rev-vdW-DF2 predicts that Cd incorporated on the Al sublattice (CdAl) (site 2 of 2) in ordered Al₀.₇₅In₀.₂₅ in I4/mmm, tetragonal (on 1 of 24 sublattice sites) has a ΔE_sub of 0.09 eV. DFT-LDA predicts that Sb incorporated on the Te sublattice (SbTe) (site 4 of 6) in Mo₃Se₂Te₆W in P3m1, trigonal (on 1 of 18 sublattice sites) (remark: doubtful: it includes the strain energy of another functional's geometry) has a ΔE_sub of 1.12 eV. GGA-PBEsol predicts that F substituting for O (next to 1 Ti) in Ba2ZrTiO6 in P4mm (1 in 24) has a ΔE_sub of -0.27 eV. MACE-MPA-0 (machine-learned potential) predicts that Si substituting for Al (next to 10 Al and 3 Co) in Co2Al5 in P63/mmc (1 in 20) has a ΔE_sub of 0.34 eV. PW91 gives La incorporated on the Ca sublattice (LaCa) (8-fold site) in Ca₂MgSi₂Sr in P2₁/c, monoclinic (on 1 of 8 sublattice sites) (remark: doubtful: it includes the strain energy of another functional's geometry) a ΔE_sub of 0.06 eV. SevenNet-0 (machine-learned potential) predicts that La incorporated on the Zr sublattice (LaZr) in Hf₂O₈TiZr in P-42m, tetragonal (on 1 of 4 sublattice sites) has a ΔE_sub of 1.45 eV. rev-vdW-DF2 predicts that Sb substituting for Se in Mo2SeTe3 in P3m1 (1 in 4) has a ΔE_sub of 1.47 eV. SevenNet-0 (machine-learned potential) predicts that N incorporated on the O sublattice (NO) in wurtzite OZn (on 1 of 18 sublattice sites) has a ΔE_sub of 4.22 eV. RPBE predicts that P incorporated on the C sublattice (PC) in CGeSi₂ in P3m1, trigonal (on 1 of 9 sublattice sites) (remark: doubtful: it includes the strain energy of another functional's geometry) has a ΔE_sub of -0.96 eV. GGA-PBEsol predicts that S incorporated on the Ge sublattice (SGe) in ordered Si₀.₅Ge₀.₂₅Sn₀.₂₅ in P3m1, trigonal (on 1 of 9 sublattice sites) has a ΔE_sub of -0.11 eV. GGA-PBE predicts that Zn incorporated on the Li sublattice (ZnLi) in LiScSn in F-43m, cubic (on 1 of 8 sublattice sites) has a ΔE_sub of -0.18 eV. BLYP gives vanadium incorporated on the Mn sublattice in MnRbSb in P4/nmm, tetragonal ((001) biaxial strain ε∥ = -1.5% (ordered-cell indexing), 1 of 8 sublattice sites) (remark: doubtful: it includes the strain energy of another functional's geometry) a ΔE_sub of 0.64 eV. r²SCAN predicts that Sn incorporated on the Al sublattice (SnAl) in Al₂Cu in P-3m1, trigonal (on 1 of 18 sublattice sites) (remark: doubtful: it includes the strain energy of another functional's geometry) has a ΔE_sub of 1.05 eV. TPSS gives Pd incorporated on the Ir sublattice (PdIr) in IrSi in P2₁3, cubic (on 1 of 16 sublattice sites) (remark: doubtful: it includes the strain energy of another functional's geometry) a ΔE_sub of 0.10 eV. GGA-PBEsol gives Sb incorporated on the Se sublattice (SbSe) in ordered SnS₁.₅Se₀.₅ in Ima2, orthorhombic (on 1 of 4 sublattice sites) (remark: doubtful) a ΔE_sub of 1.49 eV. GGA-PBE gives Si incorporated on the Al sublattice (SiAl) (site 2 of 3) in Al₂O₃ in R-3, rhombohedral (on 1 of 16 sublattice sites) a ΔE_sub of 5.13 eV.